Relaxed structures from a DFT study of Zr on Ga's site next to a vacancy of Ga in Ga2O3 (C2/m)

They can include metastable forms and reference structures, such as a clean host or a free molecule. Learned potentials proposed many of the starting structures, and made any amorphous part.

A periodic cell (Ga66O102Zr, charge -2), relaxed in HSE06:
169
Lattice="-3.3507 -4.5598 -11.2842 -1.3888 -12.1593 5.641 -10.8679 6.0797 -5.6454" pbc="T T T"
Ga -13.553 1.51 -15.27
O -13.09 -4.546 -13.531
O -13.098 -1.504 -13.513
O -13.096 1.508 -13.492
Ga -10.167 -3.014 -12.957
Ga -10.171 0.051 -12.939
O -9.195 -4.527 -12.644
O -9.201 -1.485 -12.65
Ga -13.426 -6.084 -12.405
Ga -13.437 -3.023 -12.377
Ga -13.418 0.004 -12.325
O -11.569 -6.075 -11.746
O -11.548 -3.015 -11.694
O -5.363 -4.494 -11.627
O -11.517 0.001 -11.649
O -13.618 -7.618 -10.987
O -7.362 -6.075 -11.037
O -13.617 -4.537 -10.99
O -7.449 -3.028 -10.903
O -13.576 -1.508 -10.934
Ga -11.762 -4.513 -10.356
Ga -11.77 -7.642 -10.343
Ga -11.672 1.53 -10.254
Ga -11.696 -10.627 -10.213
Ga -5.669 -6.072 -10.21
Ga -5.556 -3.044 -10.239
Ga -11.679 -1.523 -10.231
O -9.899 -7.61 -9.858
O -3.695 -6.073 -9.917
O -9.896 -4.556 -9.865
O -9.767 -1.577 -9.902
O -9.756 1.485 -9.923
Ga -8.781 -9.025 -9.601
Ga -8.78 -3.142 -9.609
Ga -8.787 -0.051 -9.634
O -12.064 -6.075 -9.226
O -12.032 -12.147 -9.069
O -12.103 -9.117 -9.085
O -5.881 -7.618 -9.073
O -5.89 -4.54 -9.056
O -12.099 -3.034 -9.098
O -5.862 -1.508 -9.081
O -12.014 -0.003 -9.085
O -11.989 3.039 -9.105
Zr -10.173 -6.08 -8.466
O -8.314 -0.012 -7.863
O -8.332 -12.157 -7.847
O -8.248 -9.125 -7.834
O -8.243 -3.042 -7.847
O -8.283 -6.085 -7.706
Ga -5.454 -10.646 -7.321
Ga -11.566 -9.018 -7.323
Ga -5.452 -7.599 -7.304
Ga -5.437 -4.555 -7.294
Ga -11.566 -3.135 -7.331
Ga -5.404 -1.51 -7.303
Ga -11.553 -0.044 -7.309
Ga -11.564 3.009 -7.324
O -10.45 -7.604 -7.067
O -10.447 -4.549 -7.075
O -4.464 -12.17 -7.049
O -10.58 -10.583 -7.03
O -4.471 -9.123 -7.026
O -4.467 -6.084 -6.995
O -4.447 -3.043 -7.013
O -10.57 -1.573 -7.043
O -10.561 1.485 -7.037
O -10.58 4.533 -7.008
Ga -8.675 -13.689 -6.678
Ga -8.668 -10.637 -6.701
Ga -2.533 -3.035 -6.689
Ga -8.651 -1.532 -6.719
Ga -8.657 1.507 -6.699
Ga -8.584 -7.646 -6.576
Ga -8.576 -4.518 -6.589
O -6.778 -13.666 -6.016
O -6.77 -10.651 -5.998
O -12.898 -9.131 -6.029
O -6.758 -1.503 -6.009
O -6.77 1.522 -6.012
O -6.729 -7.623 -5.942
O -12.984 -6.084 -5.894
O -6.729 -4.542 -5.945
O -8.83 -12.161 -5.283
O -2.7 -4.573 -5.27
O -8.793 -3.02 -5.257
O -2.727 -1.585 -5.3
O -8.819 -0.004 -5.299
O -8.837 3.038 -5.277
O -8.799 -9.144 -5.238
O -8.777 -6.085 -5.186
Ga -6.929 -12.163 -4.607
Ga -6.91 -9.136 -4.555
Ga -13.075 -7.552 -4.641
Ga -6.911 -3.017 -4.558
Ga -6.927 0.007 -4.604
Ga -6.95 3.053 -4.589
Ga -6.921 -6.076 -4.527
O -5.032 -15.196 -4.273
O -5.012 -12.156 -4.292
O -5.008 -9.115 -4.261
O -11.151 -7.633 -4.288
O -11.155 -4.567 -4.297
O -5.023 -3.032 -4.262
O -11.149 -1.523 -4.303
O -5.026 0.027 -4.281
O -11.157 1.517 -4.292
O -5.014 -6.069 -4.238
Ga -4.042 -13.684 -3.993
Ga -4.027 -10.64 -3.982
Ga -10.18 -9.145 -3.975
Ga -4.025 -7.592 -3.966
Ga -10.203 -6.099 -4.009
Ga -4.027 -4.541 -3.956
Ga -10.184 -3.052 -4.012
Ga -4.034 -1.5 -4.007
Ga -10.172 0.002 -4.021
Ga -10.213 3.059 -4.007
O -7.248 -10.655 -3.419
O -7.256 -7.613 -3.401
O -7.264 -4.542 -3.404
O -7.252 -1.496 -3.428
O -7.284 1.531 -3.445
O -3.561 -1.508 -2.261
O -3.589 -13.699 -2.23
O -3.597 -10.621 -2.214
O -9.711 -9.131 -2.203
O -3.605 -7.586 -2.188
O -9.743 -6.103 -2.22
O -3.602 -4.538 -2.18
O -9.732 -3.058 -2.243
O -3.618 1.521 -2.184
Ga -6.783 -10.659 -1.641
Ga -6.824 -7.602 -1.627
Ga -6.811 -4.547 -1.636
Ga -6.793 -1.501 -1.639
O -5.783 -12.166 -1.369
O -5.839 -9.116 -1.356
O -11.973 -4.568 -1.386
O -5.841 -3.033 -1.351
O -5.847 -6.077 -1.345
Ga -3.809 -12.167 -1.076
Ga -10.084 -4.583 -1.09
Ga -3.923 -9.121 -1.029
Ga -10.069 -7.607 -1.044
Ga -3.929 -6.057 -1.029
Ga -3.916 -2.974 -1.006
Ga -3.921 -0.047 -1.007
O -2.028 -9.118 -0.384
O -2.032 -6.098 -0.373
O -8.203 -4.579 -0.391
O -2.002 -3.111 -0.374
O -8.177 -7.595 -0.349
O -4.126 -10.568 0.371
O -4.096 -7.582 0.37
O -10.238 -6.096 0.361
O -4.099 -4.561 0.381
Ga -2.212 -10.705 1.003
Ga -2.199 -7.622 1.027
Ga -2.204 -4.558 1.027
O -6.435 -9.085 1.39
O -6.425 -6.026 1.395
Ga -5.431 -10.608 1.677
Ga -5.443 -7.555 1.661
O -2.525 -9.141 2.178
O -2.523 -6.094 2.185
O -2.567 -12.171 2.258
Ga -2.093 -12.179 4.004
Ga -2.101 -9.138 3.954

A periodic cell (Ga66O102Zr, charge -1, net moment 1 μB), relaxed in HSE06:
169
Lattice="-3.3507 -4.5598 -11.2842 -1.3888 -12.1593 5.641 -10.8679 6.0797 -5.6454" pbc="T T T"
Ga -13.562 1.482 -15.267
O -13.068 -4.56 -13.543
O -13.072 -1.529 -13.51
O -13.088 1.472 -13.496
Ga -10.166 -3.006 -12.948
Ga -10.163 0.079 -12.944
O -9.189 -4.523 -12.659
O -9.203 -1.469 -12.664
Ga -13.389 -6.09 -12.434
Ga -13.4 -3.048 -12.376
Ga -13.389 -0.033 -12.318
O -11.565 -6.092 -11.744
O -11.534 -3.024 -11.674
O -5.363 -4.492 -11.633
O -11.504 0.011 -11.648
O -13.594 -7.609 -10.977
O -7.351 -6.078 -11.047
O -13.583 -4.551 -10.986
O -7.448 -3.028 -10.913
O -13.566 -1.515 -10.922
Ga -11.733 -7.604 -10.284
Ga -11.731 -4.548 -10.292
Ga -11.686 -10.608 -10.21
Ga -5.677 -6.085 -10.196
Ga -5.573 -3.055 -10.245
Ga -11.668 -1.55 -10.215
Ga -11.641 1.503 -10.244
O -3.692 -6.102 -9.931
O -9.881 -4.581 -9.851
O -9.758 -1.567 -9.913
O -9.738 1.542 -9.912
O -9.883 -7.575 -9.849
Ga -8.787 -8.996 -9.626
Ga -8.794 -3.151 -9.63
Ga -8.799 -0.019 -9.636
O -12.01 -12.138 -9.08
O -12.081 -9.1 -9.071
O -5.866 -7.631 -9.061
O -11.926 -6.075 -9.148
O -12.076 -3.053 -9.07
O -5.862 -1.514 -9.092
O -11.99 -0.019 -9.084
O -12.005 2.991 -9.058
O -5.866 -4.545 -9.05
Ga -10.053 -6.074 -8.661
O -8.283 -9.111 -7.857
O -8.348 -6.083 -7.894
O -8.277 -3.054 -7.865
O -8.321 -0.034 -7.864
O -8.351 -12.135 -7.844
Ga -5.438 -13.68 -7.297
Ga -5.445 -10.647 -7.322
Ga -11.552 -8.953 -7.313
Ga -5.41 -7.608 -7.298
Ga -5.395 -4.564 -7.289
Ga -11.549 -3.209 -7.314
Ga -5.451 -1.532 -7.314
Ga -11.548 -0.085 -7.307
Ga -11.547 2.979 -7.282
O -4.447 -12.162 -7.008
O -10.592 -10.537 -7.031
O -4.441 -9.139 -7.014
O -10.501 -7.45 -7.019
O -4.428 -6.092 -6.999
O -10.497 -4.712 -7.019
O -4.417 -3.028 -7.021
O -10.583 -1.626 -7.031
O -10.56 1.451 -7.019
O -10.574 4.536 -7.046
Ga -8.683 -13.673 -6.68
Ga -8.685 -10.608 -6.695
Ga -8.546 -7.585 -6.711
Ga -8.538 -4.577 -6.714
Ga -2.519 -3.127 -6.669
Ga -8.671 -1.56 -6.709
Ga -8.659 1.486 -6.722
O -6.774 -13.655 -6.007
O -6.769 -10.644 -6.006
O -12.913 -9.114 -6.028
O -6.733 -7.602 -5.988
O -6.726 -4.557 -5.99
O -6.77 -1.519 -6.014
O -6.786 1.529 -6.019
O -12.798 -6.085 -5.852
Ga -10.789 -6.092 -5.538
O -8.838 -6.08 -5.365
O -8.837 -12.151 -5.286
O -8.809 -9.114 -5.277
O -2.694 -4.575 -5.26
O -8.797 -3.052 -5.288
O -2.695 -1.563 -5.273
O -8.818 -0.021 -5.301
O -8.84 3.033 -5.269
Ga -6.949 -12.155 -4.613
Ga -6.95 -9.111 -4.594
Ga -7.027 -6.071 -4.553
Ga -6.938 -3.029 -4.58
Ga -6.944 0 -4.595
Ga -6.945 3.055 -4.585
Ga -13.09 -7.627 -4.489
O -11.192 -7.558 -4.358
O -11.201 -4.632 -4.365
O -5.041 -15.221 -4.299
O -5.042 -9.081 -4.288
O -5.062 -6.055 -4.26
O -5.031 -3.032 -4.298
O -11.136 -1.592 -4.285
O -5.024 0.03 -4.319
O -11.151 1.482 -4.285
O -5.013 -12.151 -4.241
Ga -4.067 -13.713 -4.067
Ga -4.057 -10.591 -4.082
Ga -10.174 -9.028 -3.997
Ga -4.055 -7.557 -3.99
Ga -4.055 -4.548 -3.964
Ga -10.169 -3.174 -4.032
Ga -4.065 -1.505 -3.997
Ga -10.176 -0.05 -4.027
Ga -10.216 3.027 -3.993
O -7.261 -10.64 -3.44
O -7.281 -7.605 -3.421
O -7.286 -4.543 -3.424
O -7.241 -1.505 -3.43
O -7.265 1.534 -3.446
O -3.559 -13.779 -2.293
O -3.573 -10.526 -2.295
O -9.746 -3.084 -2.253
O -3.56 -1.507 -2.268
O -9.74 -9.127 -2.211
O -3.611 -7.541 -2.212
O -9.653 -6.114 -2.159
O -3.601 -4.526 -2.194
O -3.615 1.533 -2.187
Ga -6.835 -10.635 -1.664
Ga -6.818 -7.598 -1.653
Ga -6.817 -4.546 -1.655
Ga -6.789 -1.502 -1.633
O -5.833 -12.162 -1.397
O -5.827 -9.123 -1.374
O -5.847 -6.074 -1.359
O -11.961 -4.572 -1.418
O -5.837 -3.039 -1.365
Zr -3.736 -12.154 -1.135
Ga -3.92 -9.021 -1.036
Ga -10.085 -7.657 -0.997
Ga -3.931 -6.025 -1.036
Ga -10.085 -4.547 -1.046
Ga -3.913 -2.972 -1.012
Ga -3.922 -0.044 -1.006
O -2.053 -9.135 -0.388
O -8.179 -7.589 -0.374
O -2.027 -6.112 -0.372
O -8.203 -4.596 -0.397
O -1.997 -3.12 -0.361
O -4.097 -10.598 0.387
O -4.092 -7.582 0.367
O -10.242 -6.095 0.378
O -4.089 -4.562 0.373
Ga -2.172 -7.608 1.022
Ga -2.197 -4.562 1.033
Ga -2.228 -10.636 1.148
O -6.42 -9.078 1.359
O -6.418 -6.011 1.375
Ga -5.451 -10.606 1.689
Ga -5.444 -7.538 1.663
O -2.557 -9.098 2.221
O -2.514 -6.099 2.187
O -2.638 -12.169 2.265
Ga -2.098 -12.179 4.005

A periodic cell (Ga66O102Zr, net moment 2 μB), relaxed in HSE06:
169
Lattice="-3.3507 -4.5598 -11.2842 -1.3888 -12.1593 5.641 -10.8679 6.0797 -5.6454" pbc="T T T"
Ga -13.531 1.515 -15.254
O -13.06 -4.56 -13.491
O -13.059 -1.521 -13.489
O -13.063 1.518 -13.489
Ga -10.171 -3.027 -12.958
Ga -10.173 0.032 -12.948
O -9.198 -1.502 -12.661
O -9.194 -4.551 -12.649
Ga -13.4 -6.075 -12.349
Ga -13.401 -3.037 -12.339
Ga -13.39 0.002 -12.324
O -11.51 -6.09 -11.671
O -11.516 -3.039 -11.658
O -5.395 -4.558 -11.63
O -11.513 0.003 -11.647
O -13.561 -7.583 -10.898
O -7.435 -6.081 -10.941
O -13.553 -4.585 -10.903
O -7.443 -3.037 -10.925
O -13.567 -1.528 -10.919
Ga -11.652 -7.635 -10.285
Ga -11.657 -4.516 -10.283
Ga -11.687 -10.644 -10.227
Ga -5.555 -6.082 -10.233
Ga -5.558 -3.036 -10.229
Ga -11.686 -1.509 -10.221
Ga -11.668 1.527 -10.248
O -9.771 -7.598 -9.909
O -3.636 -6.089 -9.923
O -9.773 -4.558 -9.905
O -9.773 -1.502 -9.925
O -9.763 1.56 -9.906
Ga -8.776 -6.077 -9.655
Ga -8.78 -9.13 -9.644
Ga -8.789 -3.019 -9.642
Ga -8.793 0.03 -9.625
O -12.026 -12.159 -9.084
O -12 -9.105 -9.09
O -5.867 -7.609 -9.083
O -12.054 -6.077 -9.125
O -5.87 -4.559 -9.077
O -12.002 -3.047 -9.082
O -5.876 -1.515 -9.075
O -12.012 0.007 -9.08
O -12.077 3.004 -9.045
O -8.267 -9.159 -7.887
O -8.2 -6.082 -7.932
O -8.27 -3.004 -7.887
O -8.335 -0.006 -7.852
O -8.345 -12.152 -7.844
Ga -5.439 -13.668 -7.286
Ga -5.444 -10.643 -7.306
Ga -11.565 -9.036 -7.303
Ga -5.402 -7.605 -7.311
Ga -5.399 -4.558 -7.307
Ga -11.561 -3.12 -7.3
Ga -5.423 -1.51 -7.297
Ga -11.553 -0.03 -7.307
Ga -11.558 3.019 -7.29
O -4.445 -12.157 -7.002
O -10.59 -10.599 -7.031
O -4.435 -9.134 -7.012
O -10.48 -7.598 -6.997
O -4.425 -6.084 -7.021
O -10.48 -4.562 -6.997
O -4.431 -3.032 -7.018
O -10.584 -1.56 -7.027
O -10.574 1.502 -7.007
O -10.574 4.558 -7.028
Ga -8.546 -7.624 -6.793
Ga -8.547 -4.54 -6.796
Ga -8.674 -13.67 -6.688
Ga -8.686 -10.634 -6.677
Ga -2.525 -3.041 -6.682
Ga -8.679 -1.527 -6.685
Ga -8.661 1.509 -6.711
O -6.783 -13.681 -6
O -6.779 -10.651 -6.004
O -12.919 -9.123 -6.01
O -6.744 -7.625 -6.021
O -6.746 -4.541 -6.022
O -6.775 -1.51 -6.011
O -6.78 1.528 -6.013
O -12.93 -6.076 -5.865
Zr -10.868 -6.08 -5.646
O -8.806 -6.083 -5.427
O -8.836 -12.158 -5.278
O -8.815 -9.128 -5.279
O -2.704 -4.57 -5.276
O -8.816 -3.036 -5.282
O -2.733 -1.539 -5.265
O -8.834 -0.003 -5.286
O -8.831 3.039 -5.275
Ga -6.944 -12.157 -4.593
Ga -6.948 -9.13 -4.593
Ga -7.006 -6.084 -4.597
Ga -6.954 -3.039 -4.605
Ga -6.957 -0.002 -4.608
Ga -6.946 3.037 -4.593
Ga -13.189 -7.619 -4.495
O -5.026 -15.199 -4.279
O -5.028 -12.159 -4.269
O -5.032 -9.124 -4.274
O -11.256 -7.597 -4.295
O -5.06 -6.08 -4.286
O -11.256 -4.561 -4.294
O -5.048 -3.048 -4.269
O -11.146 -1.561 -4.261
O -5.054 0.004 -4.266
O -11.149 1.503 -4.271
Ga -4.055 -13.68 -3.959
Ga -4.047 -10.637 -3.973
Ga -10.175 -9.039 -3.991
Ga -4.064 -7.591 -3.991
Ga -4.057 -4.569 -3.99
Ga -10.171 -3.123 -3.988
Ga -4.08 -1.521 -3.98
Ga -10.174 -0.032 -3.985
Ga -10.176 3.027 -3.974
O -7.272 -10.646 -3.427
O -7.283 -7.603 -3.446
O -7.293 -4.562 -3.45
O -7.284 -1.518 -3.443
O -7.288 1.521 -3.443
O -3.574 -13.677 -2.196
O -3.585 -10.636 -2.2
O -9.734 -9.112 -2.209
O -3.596 -7.593 -2.219
O -9.682 -6.082 -2.166
O -3.603 -4.565 -2.212
O -9.736 -3.054 -2.202
O -3.609 -1.521 -2.21
O -3.612 1.529 -2.204
Ga -6.804 -10.648 -1.655
Ga -6.82 -7.602 -1.674
Ga -6.813 -4.559 -1.687
Ga -6.816 -1.515 -1.679
O -5.808 -12.16 -1.36
O -5.836 -9.115 -1.372
O -5.84 -6.08 -1.377
O -11.965 -4.561 -1.382
O -5.842 -3.04 -1.367
Ga -3.919 -9.109 -1.053
Ga -3.924 -6.082 -1.053
Ga -3.921 -3.044 -1.058
Ga -3.924 0.002 -1.054
Ga -3.862 -12.155 -1.05
Ga -10.078 -7.644 -1.009
Ga -10.084 -4.525 -1.006
O -2.053 -9.111 -0.367
O -8.182 -7.574 -0.388
O -2.031 -6.081 -0.368
O -8.174 -4.577 -0.394
O -2.036 -3.042 -0.362
O -4.124 -10.614 0.375
O -4.089 -7.587 0.358
O -10.226 -6.07 0.38
O -4.085 -4.558 0.354
Ga -2.182 -7.605 1.031
Ga -2.194 -4.569 1.042
Ga -2.321 -10.615 1.147
O -6.433 -9.105 1.366
O -6.423 -6.082 1.356
Ga -5.466 -10.634 1.665
Ga -5.423 -7.596 1.66
O -2.601 -9.08 2.241
O -2.523 -6.087 2.197
O -2.668 -12.157 2.286
Ga -2.092 -12.162 4.009

A periodic cell (Ga66O102Zr, charge +1, net moment 1 μB), relaxed in HSE06:
169
Lattice="-3.3507 -4.5598 -11.2842 -1.3888 -12.1593 5.641 -10.8679 6.0797 -5.6454" pbc="T T T"
Ga -13.502 1.543 -15.291
O -13.059 -4.581 -13.482
O -13.086 -1.483 -13.54
O -13.043 1.56 -13.511
Ga -10.096 -2.997 -13.061
Ga -10.174 0.053 -12.99
O -9.181 -1.462 -12.686
O -9.206 -4.541 -12.627
Ga -13.393 -3.003 -12.418
Ga -13.388 0.039 -12.365
Ga -13.436 -6.092 -12.309
O -11.487 -2.983 -11.819
O -11.509 0.02 -11.683
O -11.464 -6.088 -11.578
O -5.404 -4.549 -11.615
O -13.55 -1.522 -10.963
O -13.532 -7.541 -10.878
O -7.453 -6.085 -10.911
O -13.488 -4.62 -10.905
O -7.446 -3.026 -10.912
Ga -11.553 -4.416 -10.577
Ga -11.667 -7.748 -10.352
Ga -11.666 -1.453 -10.313
Ga -5.558 -6.07 -10.232
Ga -5.561 -3.025 -10.21
Ga -11.68 1.553 -10.244
O -9.768 1.513 -9.954
O -9.792 -7.634 -9.947
O -3.64 -6.051 -9.928
O -9.788 -4.58 -9.888
O -9.773 -1.539 -9.949
Ga -8.788 -9.141 -9.648
Ga -8.802 -6.115 -9.628
Ga -8.772 -3.046 -9.611
Ga -8.799 -0.011 -9.636
O -11.992 -3.081 -9.302
O -12.103 -9.216 -9.2
O -12.052 -12.187 -9.116
O -5.865 -7.603 -9.079
O -5.903 -4.553 -9.072
O -5.875 -1.488 -9.068
O -12.014 -0.003 -9.099
O -12 3.064 -9.105
O -11.709 -6.583 -8.57
O -8.285 -6.142 -7.875
O -8.259 -3.046 -7.861
O -8.393 -0.051 -7.855
O -8.367 -12.108 -7.838
O -8.431 -9.06 -7.845
O -11.237 -7.199 -7.533
Ga -11.772 -9.099 -7.431
Zr -11.775 -3.422 -7.354
Ga -5.435 -13.694 -7.257
Ga -5.438 -10.642 -7.288
Ga -5.333 -7.593 -7.333
Ga -5.428 -4.543 -7.31
Ga -5.409 -1.483 -7.291
Ga -11.575 -0.086 -7.309
Ga -11.578 3.001 -7.329
O -10.643 -10.526 -7.069
O -10.681 -1.69 -7.068
O -4.461 -12.162 -6.982
O -4.416 -9.14 -7.007
O -4.42 -6.047 -7.021
O -10.415 -4.587 -6.961
O -4.455 -3.024 -7.019
O -10.608 1.464 -7.032
O -10.584 4.519 -7.026
Ga -8.666 -13.647 -6.681
Ga -8.719 -10.601 -6.677
Ga -8.425 -7.582 -6.661
Ga -8.605 -4.59 -6.715
Ga -2.566 -3.009 -6.666
Ga -8.72 -1.572 -6.694
Ga -8.696 1.489 -6.727
O -6.795 1.498 -6.052
O -6.789 -13.657 -5.979
O -6.787 -10.611 -6.005
O -12.933 -9.106 -6.023
O -6.649 -7.623 -6.001
O -6.763 -4.583 -6.008
O -6.769 -1.512 -6.011
O -13.008 -6.001 -5.826
O -8.843 -12.124 -5.287
O -8.825 -9.072 -5.325
O -8.773 -6.152 -5.316
O -2.694 -4.56 -5.286
O -8.805 -3.021 -5.261
O -2.745 -1.56 -5.267
O -8.859 -0.035 -5.305
O -8.839 3.02 -5.332
Ga -6.969 3.017 -4.651
Ga -6.928 -12.143 -4.593
Ga -6.879 -9.141 -4.586
Ga -13.091 -7.519 -4.619
Ga -6.891 -6.08 -4.578
Ga -6.94 -3.033 -4.601
Ga -6.96 -0.029 -4.641
O -11.146 -7.608 -4.438
O -5.026 -15.177 -4.27
O -4.989 -6.092 -4.251
O -5.041 -3.054 -4.255
O -5.063 -0.01 -4.256
O -11.15 1.521 -4.264
O -4.997 -12.114 -4.239
O -4.968 -9.134 -4.247
O -11.174 -4.535 -4.236
O -11.173 -1.519 -4.248
Ga -10.202 -6.076 -4.104
Ga -4.043 -13.661 -3.96
Ga -10.187 -9.114 -4.032
Ga -3.986 -7.604 -3.967
Ga -4.021 -4.556 -3.977
Ga -10.166 -3.032 -3.979
Ga -4.059 -1.523 -3.971
Ga -10.172 -0.007 -3.98
Ga -10.176 3.061 -4.037
Ga -3.955 -10.627 -3.943
O -7.244 -7.616 -3.463
O -7.282 -4.571 -3.456
O -7.299 1.505 -3.502
O -7.287 -10.633 -3.443
O -7.293 -1.523 -3.428
O -9.743 -9.149 -2.257
O -9.743 -6.12 -2.303
O -3.558 -13.66 -2.198
O -3.351 -10.556 -2.188
O -3.517 -7.626 -2.181
O -3.572 -4.557 -2.199
O -9.714 -3.035 -2.188
O -3.621 -1.512 -2.189
O -3.646 1.542 -2.191
Ga -6.816 -10.652 -1.67
Ga -6.816 -7.601 -1.688
Ga -6.789 -4.572 -1.701
Ga -6.794 -1.521 -1.678
O -5.768 -12.131 -1.394
O -5.837 -9.123 -1.405
O -5.816 -6.092 -1.393
O -5.836 -3.048 -1.367
O -11.959 -4.57 -1.332
Ga -10.072 -7.625 -1.121
Ga -10.055 -4.619 -1.144
Ga -3.825 -12.134 -1.016
Ga -3.901 -6.081 -1.04
Ga -3.916 -3.037 -1.041
Ga -3.924 0.012 -1.036
Ga -3.991 -9.093 -0.941
O -8.178 -7.618 -0.417
O -8.175 -4.596 -0.447
O -2.036 -3.039 -0.364
O -2.035 -6.088 -0.344
O -2.145 -9.093 -0.184
O -10.233 -6.104 0.288
O -4.187 -10.581 0.378
O -4.134 -7.558 0.388
O -4.085 -4.557 0.368
Ga -8.352 -6.159 0.975
Ga -2.186 -4.564 1.034
Ga -2.273 -10.678 1.142
Ga -2.234 -7.607 1.123
O -6.451 -6.079 1.347
O -6.464 -9.109 1.363
Ga -5.489 -10.637 1.673
Ga -5.474 -7.597 1.674
O -2.558 -6.062 2.229
O -2.606 -12.171 2.317
O -2.597 -9.124 2.287
Ga -2.079 -12.183 4.045

A periodic cell (Ga66O102Zr, charge +2, net moment 2 μB), relaxed in HSE06:
169
Lattice="-3.3507 -4.5598 -11.2842 -1.3888 -12.1593 5.641 -10.8679 6.0797 -5.6454" pbc="T T T"
Ga -13.514 1.478 -15.294
O -13.133 -4.604 -13.451
O -13.071 -1.54 -13.499
O -13.099 1.522 -13.517
Ga -10.145 -3.046 -12.965
Ga -10.214 0.001 -12.956
O -9.159 -4.559 -12.652
O -9.191 -1.502 -12.689
Ga -13.314 -3.044 -12.319
Ga -13.423 -0.007 -12.348
Ga -13.279 -6.082 -12.244
O -5.391 -4.517 -11.659
O -11.468 -3.031 -11.657
O -11.538 0.012 -11.659
O -11.433 -6.082 -11.631
O -13.433 -7.63 -10.902
O -7.407 -6.079 -10.917
O -13.436 -4.53 -10.902
O -7.436 -3.027 -10.899
O -13.549 -1.518 -10.928
Ga -5.53 -3.022 -10.291
Ga -11.668 -10.649 -10.237
Ga -11.593 -7.604 -10.2
Ga -5.544 -6.104 -10.229
Ga -11.595 -4.552 -10.206
Ga -11.69 -1.509 -10.237
Ga -11.724 1.554 -10.246
O -9.713 -7.598 -9.904
O -3.642 -6.107 -9.927
O -9.719 -4.556 -9.89
O -9.8 -1.534 -9.903
O -9.828 1.571 -9.913
Ga -8.761 -9.133 -9.608
Ga -8.732 -6.076 -9.61
Ga -8.767 -3.021 -9.597
Ga -8.914 0.026 -9.592
O -12.036 -12.164 -9.091
O -12.001 -9.123 -9.079
O -5.893 -7.649 -9.061
O -11.977 -6.075 -9.065
O -5.839 -4.547 -9.102
O -12.007 -3.038 -9.074
O -5.762 -1.502 -9.099
O -12.015 0.02 -9.088
O -12.049 3.081 -9.087
O -8.241 -12.159 -7.905
O -8.342 0.02 -7.853
O -8.359 -9.117 -7.828
O -8.296 -6.068 -7.834
O -8.31 -3.016 -7.829
Zr -6.125 -12.154 -7.556
Ga -11.572 -9.11 -7.301
Ga -5.469 -7.653 -7.292
Ga -11.557 -6.068 -7.282
Ga -5.438 -4.586 -7.311
Ga -11.527 -3.032 -7.313
Ga -5.423 -1.528 -7.287
Ga -11.548 0.031 -7.321
Ga -11.574 3.081 -7.31
O -10.599 -10.646 -7.035
O -10.58 -7.595 -6.999
O -4.468 -6.122 -7.022
O -10.562 -4.553 -6.979
O -4.45 -3.056 -7.035
O -10.576 -1.497 -6.999
O -10.586 1.556 -7.001
O -10.59 4.611 -7.031
O -4.421 -9.165 -6.904
Ga -8.676 -7.581 -6.691
Ga -8.648 -4.547 -6.678
Ga -2.553 -3.042 -6.7
Ga -8.665 -1.502 -6.671
Ga -8.673 1.537 -6.685
Ga -8.73 -13.738 -6.647
Ga -8.746 -10.576 -6.634
O -4.469 -12.159 -6.205
O -6.885 -13.534 -6.034
O -6.891 -10.774 -6.031
O -12.937 -9.095 -6.034
O -6.795 -7.635 -6.006
O -12.928 -6.062 -6.02
O -6.772 -4.562 -6.001
O -6.777 -1.509 -6.008
O -6.784 1.519 -6.014
O -8.997 -12.15 -5.277
O -8.85 -9.118 -5.253
O -8.83 -6.076 -5.271
O -2.718 -4.553 -5.293
O -8.827 -3.038 -5.259
O -2.709 -1.5 -5.302
O -8.835 0.005 -5.266
O -8.843 3.034 -5.285
O -4.775 -12.162 -4.798
Ga -6.934 -9.151 -4.656
Ga -7.191 -12.163 -4.619
Ga -13.085 -7.561 -4.605
Ga -6.949 -6.082 -4.586
Ga -6.939 -3.041 -4.591
Ga -6.942 -0.004 -4.596
Ga -6.959 3.037 -4.605
O -4.965 -15.216 -4.476
O -4.973 -9.113 -4.475
O -11.182 -7.568 -4.273
O -5.036 -6.065 -4.282
O -5.029 -3.029 -4.276
O -5.028 -0.001 -4.287
O -11.194 -4.537 -4.193
O -11.152 -1.528 -4.249
O -11.191 1.487 -4.194
Ga -3.927 -13.773 -4.043
Ga -3.929 -10.552 -4.042
Ga -10.204 -9.088 -3.969
Ga -4.042 -7.569 -4.01
Ga -10.181 -6.061 -3.986
Ga -4.049 -4.547 -3.983
Ga -10.163 -3.037 -3.958
Ga -4.037 -1.516 -3.982
Ga -10.167 -0.017 -3.961
Ga -10.181 3.011 -3.99
O -7.158 -10.668 -3.46
O -7.241 -7.635 -3.465
O -7.281 -4.558 -3.429
O -7.277 -1.522 -3.427
O -7.288 1.513 -3.442
O -3.659 -13.662 -2.266
O -3.657 -10.66 -2.263
O -9.716 -9.103 -2.208
O -3.589 -7.623 -2.243
O -9.704 -6.061 -2.215
O -3.574 -4.572 -2.21
O -9.773 -3.001 -2.166
O -3.563 -1.524 -2.212
O -3.617 1.52 -2.206
Ga -6.823 -10.646 -1.651
Ga -6.843 -7.608 -1.681
Ga -6.777 -4.567 -1.668
Ga -6.763 -1.531 -1.669
O -5.825 -12.161 -1.397
O -5.843 -9.123 -1.401
O -5.828 -6.104 -1.385
O -5.787 -3.053 -1.368
O -11.926 -4.51 -1.276
Ga -3.948 -9.123 -1.073
Ga -10.065 -7.584 -1.055
Ga -3.93 -6.091 -1.077
Ga -3.908 -0.015 -1.059
Ga -3.927 -12.158 -1.041
Ga -9.951 -4.559 -1.033
Ga -3.882 -3.05 -1.045
O -2.034 -9.131 -0.392
O -8.168 -7.606 -0.372
O -2.027 -6.087 -0.381
O -8.106 -4.573 -0.364
O -2.031 -3.041 -0.349
O -4.093 -7.609 0.305
O -4.086 -10.601 0.362
O -10.192 -6.083 0.356
O -4.062 -4.606 0.387
Ga -2.146 -7.603 0.877
Ga -2.232 -10.562 1.107
Ga -2.224 -4.63 1.114
O -6.431 -9.123 1.362
O -6.413 -6.084 1.379
Ga -5.447 -7.609 1.577
Ga -5.442 -10.641 1.66
O -2.557 -12.096 2.209
O -2.521 -8.973 2.251
O -2.515 -6.226 2.255
Ga -2.109 -12.097 3.975
